Calculated properties

Q: What does PBEsol on HSE06 geometries give for B_{Al}–v_{N} in aluminum nitride (charge +2, spin 1/2, about Cs symmetry, nucleus: Al with 3 N at 1.82 to 1.83 Å, 3.45 Å from the atom with the most spin) (remark: the isotropic part lacks core polarization)?
A: The isotropic hyperfine parameter a for ²⁷Al is 14.7 MHz and the ²⁷Al dipolar hyperfine coupling b (A∥ = a_iso + 2b) is 7.02 MHz.

Task: estimate the r²SCAN on HSE06 geometries result for an Ir_{Al} center in sapphire (alumina) (charge +2, spin 1, about C1 symmetry, nucleus: Al with 6 O at 1.81 to 2.04 Å, 2.89 Å from the atom with the most spin) (remark: the isotropic part lacks core polarization).
Answer: isotropic hyperfine parameter a for ²⁷Al 7.48 MHz and ²⁷Al dipolar hyperfine coupling b (A∥ = a_iso + 2b) 1.16 MHz

Task: estimate the r²SCAN on HSE06 geometries result for Al on Si's site next to N on O's site in HfSiO4 in I41/amd (charge +3, spin 1/2, about C1 symmetry, nucleus: Al with 4 O at 1.70 to 1.81 Å, part of the defect, 2.91 Å from the atom with the most spin) (remark: the isotropic part lacks core polarization).
Answer: isotropic hyperfine parameter a for ²⁷Al -0.36 MHz and ²⁷Al dipolar hyperfine coupling b (A∥ = a_iso + 2b) 0.69 MHz

Q: What does r²SCAN on HSE06 geometries give for Al on Hf's site next to Ta on Hf's site in HfO2 in Pca21 (charge +1, spin 1/2, about C1 symmetry, nucleus: Al with 6 O at 1.91 to 1.99 Å, part of the defect, 1.95 Å from the atom with the most spin) (remark: the electron may be partly the host's own; the isotropic part lacks core polarization)?
A: The isotropic hyperfine parameter a for ²⁷Al is -25.2 MHz and the ²⁷Al dipolar hyperfine coupling b (A∥ = a_iso + 2b) is 0.70 MHz.